{"formula": "NaCl-type HV", "xc": "DFT (r2SCAN)", "enthalpy of formation [eV per atom]": -0.20}
{"formula": "rhombohedral F3Sn", "sg": "R-3", "xc": "DFT (r2SCAN)", "cell volume per atom [Å^3/atom]": 17.0}
{"formula": "orthorhombic CaF6SrZn", "sg": "Cmc2_1", "xc": "DFT (r2SCAN)", "cell volume per atom [Å^3/atom]": 13.7}
{"formula": "Cu2ScAlO4", "sg": "C2/m", "xc": "DFT (r2SCAN)", "enthalpy of formation [eV per atom]": -2.38}
{"formula": "400 °C-annealed InAs with a GaAs content of 47% and zinc doping of 10^19.3 cm⁻³ (growth conditions: 500 °C, anion share 0.9, 10^−1 bar hydrogen)", "xc": "VASP (PBEsol with hybrid band edges)", "decimal logarithm of the hole number density per cubic centimetre": 19.26, "acceptor energy level [eV]": 0.0190, "base-10 logarithm of the compensating charge per cubic centimeter": 17.88, "solid solubility as log10(atoms/cm³)": 19.19, "dopant chemical potential relative to saturation [eV]": 0.0302}
{"formula": "monoclinic Cd3Cl16HgLi8", "sg": "C2/m", "xc": "r2SCAN+rVV10", "mass density [g/cm3]": 3.10, "cohesive energy Ec [eV per atom]": 3.11}
{"formula": "LuCu2", "sg": "I4/mmm", "case": "interstitial H", "xc": "DFT (r2SCAN)", "E_bind (single H interstitial) [eV]": 0.44, "relaxation volume of one H interstitial [Å³]": 1.8, "change in total cell magnetisation on addition of one hydrogen atom [μB]": 0.00}
{"formula": "CrIr", "sg": "Pmma", "xc": "DFT (PBE)", "cell volume per atom [Å^3/atom]": 13.1}
{"formula": "orthorhombic B4LuNi", "sg": "Cmmm", "xc": "DFT (r2SCAN)", "net spin moment [μB/atom]": 0.00}
{"formula": "antiperovskite ClLi3O", "xc": "evGW0 from r2SCAN", "minimum direct band gap (evGW0) [eV]": 8.24}
{"formula": "H3CO–Si–O–Si–SH dimers at +1.5% strain", "xc": "r2SCAN ΔSCF with a full core hole", "O 1s chemical shift [eV]": -0.04, "Si 2p binding energy shift of the right atom [eV]": 1.33}
{"formula": "AcMgI5", "sg": "P2/m", "xc": "hybrid DFT (HSE06)", "computed bandgap energy [eV]": 2.78}
{"formula": "CAN-type GaPO4 at 290 K and 8 bar", "case": "10% CF4 in N2, emptied to 0.02 bar", "xc": "VASP (PBE-TS)", "swing capacity [mmol/g]": 0.107, "desorption percentage [%]": 11.7}
{"formula": "Cd-doped GaSe (10^17.3 cm⁻³) grown at 800 °C with an anion share of 1", "xc": "HSE06 defect energies in mass action", "decimal logarithm of the hole number density per cubic centimetre": 15.97, "base-10 logarithm of the compensating charge per cubic centimeter": 14.53}
{"formula": "orthorhombic Cd4SeTe3", "sg": "Pmm2", "case": "(010) facet", "xc": "band alignment in G0W0 (on r2SCAN's bands)", "G0W0 ionization potential [eV]": 6.30, "EA (G0W0, most stable surface) [eV]": 4.71}
{"formula": "SnMo6S8", "sg": "R-3", "case": "(21-31) surface", "xc": "DFT (r2SCAN)", "remark": "perhaps lowered by a distortion", "E_surf [J/m^2]": 0.50}
{"formula": "BaSrP2O7", "sg": "Cmc21", "xc": "PBEsol, at the excited state's structure", "Ce³⁺ 5d level depth below the CBM [eV]": 1.20}
{"formula": "BaPd(SeO3)2", "sg": "C2/m", "xc": "a learned potential, on slabs that it relaxed and DFT didn't", "weighted surface energy ⟨γ⟩ from the Wulff construction (slabs optimised with an ML potential, not with DFT) [J/m^2]": 0.46, "relative area of the predominant {hkl} family on the equilibrium crystal shape (ECS), from MLIP-optimized slabs without DFT reoptimization [%]": 50, "Wulff shape flatness (MLIP-relaxed slabs, no DFT relaxation)": 1.9, "equilibrium crystal shape (ECS) elongation from MLFF-relaxed slabs without DFT relaxation": 1.34, "sphericity of the equilibrium crystal shape from slabs relaxed with a machine-learning potential rather than DFT": 0.77}
{"formula": "orthorhombic B3Cd2Ir4", "sg": "Amm2", "xc": "r2SCAN+rVV10", "mass density [g/cm3]": 14.38, "E_hull (compound itself excluded from the hull) [meV/atom]": 24, "cohesive energy Ec [eV per atom]": 5.99, "DOS at the Fermi level [per eV per atom]": 0.24}
{"formula": "Zr2Bi2P", "sg": "P-3m1", "xc": "DFT (PBE)", "net spin moment [μB/atom]": 0.00}
{"formula": "hexagonal Hf2LiTe3", "sg": "P6_3/mmc", "xc": "r2SCAN+rVV10", "mass density [g/cm3]": 8.73, "E_hull (compound itself excluded from the hull) [meV/atom]": 31, "cohesive energy Ec [eV per atom]": 4.68, "DOS at the Fermi level [per eV per atom]": 0.39}
{"formula": "monoclinic INbO6", "sg": "P2_1", "xc": "hybrid DFT (HSE06)", "computed direct band gap [eV]": 3.05}
{"formula": "3R delafossite CuO2Y", "case": "gap: HSE06, wavelength: 589, thickness: 500", "xc": "r2SCAN with independent particles and HSE06's gap", "polarization anisotropy of the absorption onset [eV]": 0.01, "absorption coefficient at 589 nm [per μm]": 0.00, "independent-particle electronic dielectric constant": 4.21, "Vd": 16.8}
{"formula": "rhombohedral ClLiO3", "sg": "R-3", "xc": "optB86b-vdW", "cell volume per atom [Å^3/atom]": 11.7}